{"compound": "MgNiZn11", "space_group": "P-1", "system": "neutral O interstitial, 26-atom cell, from the pure elements", "method": "HSE06", "remark": "doubtful: it includes the strain energy of another functional's geometry", "E_form [eV]": -1.59}
{"compound": "monoclinic Ca₃Au₉Sn₂", "space_group": "C2/m", "method": "optB88-vdW", "mean density of states in a window of roughly ±0.4 eV centred on E_F [states/eV per atom]": 0.374}
{"compound": "orthorhombic LaCo₂SiN", "space_group": "Cmcm", "method": "r2SCAN", "K_0 [GPa]": 154}
{"compound": "monoclinic lanthanum(III) phosphate", "space_group": "P2₁/c", "system": "neutral lanthanum-site vacancy (V_La), 24-atom cell, chemical potentials of the pure elements", "method": "r2SCAN+rVV10", "E_form [eV]": 16.49}
{"compound": "(110)-oriented cubic ScRhPtZn surface", "space_group": "F4̄3m", "system": "8.8 Å thick layer", "method": "LDA", "theoretical bandgap [eV]": 0.00}
{"compound": "monoclinic TiV₃C₂As₂", "space_group": "Cm", "method": "PBEsol", "remark": "doubtful: the average over energy may be far from the value at the Fermi level itself, and can even change the other way", "mean density of states in a window of roughly ±0.4 eV centred on E_F [states/eV per atom]": 0.449}
{"compound": "tetragonal NbCu₂Zn₃", "space_group": "P4/mmm", "system": "lithium substitutional on zinc (Li_Zn) (14-fold site), substituted fraction x = 1/12", "method": "r2SCAN", "lattice parameter a [Å]": 2.853, "unit-cell edge length c [Å]": 9.973, "doped-site bond distance d_avg, averaged over the 14 nearest neighbours [Å]": 2.692, "atomic volume change ΔΩ/Ω_0 [%]": -0.291}
{"compound": "monoclinic Hf₂ZrTiSe₈", "space_group": "P2", "system": "2D form, 2-layer", "method": "r2SCAN+D3(BJ)", "ionisation energy [eV]": 5.76}
{"compound": "hexagonal Zr₂TiAl₃", "space_group": "P6₃/mmc", "system": "neutral aluminum antisite on the zirconium site (Al_Zr), 36-atom cell, chemical potentials of the pure elements", "method": "PBEsol", "E_form [eV]": 0.87}
{"compound": "ScIn2S4", "space_group": "Imma", "system": "neutral S vacancy (next to 2 In and 2 Sc), 28-atom cell", "method": "HSE06", "mean density of states in a window of roughly ±0.4 eV centred on E_F [states/eV per atom]": 0.255}
{"compound": "hexagonal niobium(IV) telluride", "space_group": "P6₃/mmc", "system": "2D form, 1-layer slab", "method": "OFR2", "mean density of states in a window of roughly ±0.2 eV centred on E_F [states/eV per atom]": 0.770}
{"compound": "cubic Fe₃SnC", "space_group": "Pm3̄m", "system": "indium substitutional on tin (In_Sn), substituted fraction x = 1/8", "method": "LDA", "remark": "doubtful", "net spin magnetic moment per cell [μB]": 0.000}
{"compound": "(110)-oriented orthorhombic lanthanum orthotantalate surface", "system": "7.6 Å thick layer", "method": "HSE06", "surface formation energy [J/m2]": 0.94}
{"compound": "(100)-oriented orthorhombic Fe₃RhPd₂ surface", "space_group": "Cmmm", "system": "3.8 Å thick layer", "method": "PBEsol+SOC", "WF [eV]": 4.84}
{"compound": "(100)-oriented tetragonal NbNiSi₂ surface", "space_group": "P4/nmm", "system": "7.1 Å thick layer", "method": "PBEsol", "nearest-neighbor distance averaged over all atoms [Å]": 2.376, "slab thickness d between the centres of the outermost atoms [Å]": 5.483, "minimum nearest-neighbour distance [Å]": 2.202}
{"compound": "monoclinic MgVI₄", "space_group": "P2/m", "system": "2D form, 1-layer slab", "method": "HISS", "theoretical bandgap [eV]": 4.51}
{"compound": "(001)-oriented orthorhombic Nb₂RhAu₂ surface", "space_group": "Immm", "system": "14.3 Å thick layer", "method": "PBEsol", "surface formation energy [J/m2]": 1.87}
{"compound": "monoclinic CoAgCu", "space_group": "C2/m", "method": "EAM (force field)", "modulus of rigidity (Hill average) [GPa]": 33.86, "isotropic Young's modulus in the Voigt–Reuss–Hill (VRH) scheme [GPa]": 93.32, "isotropic Poisson ratio (VRH)": 0.378, "v_L (polycrystal) [km/s]": 4.309, "polycrystalline transverse sound velocity [km/s]": 1.908, "elastic-constant Debye temperature T_D [K]": 267.9}
{"compound": "CaMg3", "space_group": "P63/mmc", "system": "(10-11) surface, 11.8 Å film", "method": "MEAM (force field)", "surface formation energy [J/m2]": 0.62}
{"compound": "Ba4GeP", "space_group": "Fddd", "system": "neutral Ge vacancy, 24-atom cell", "method": "HSE06", "mean density of states in a window of roughly ±0.4 eV centred on E_F [states/eV per atom]": 0.587}
{"compound": "RhPt4Al5", "space_group": "P4/m", "system": "(101) surface, 5.6 Å film", "method": "r2SCAN", "mean density of states in a window of roughly ±0.2 eV centred on E_F [states/eV per atom]": 0.373}
{"compound": "cubic Ra₂Sn", "space_group": "Fm3̄m", "method": "SCAN+rVV10", "remark": "doubtful: it includes the strain energy of another functional's geometry", "formation energy from the elements [eV/atom]": -0.55}
{"compound": "tetragonal Nb₂VAu", "space_group": "P4/mmm", "method": "r2SCAN", "average volume per atom [Å^3/atom]": 16.7}
{"compound": "(101̄0)-oriented trigonal Sc₂Pd₃Al surface", "space_group": "P3̄m1", "system": "3.9 Å thick layer", "method": "HSE06", "WF [eV]": 3.64}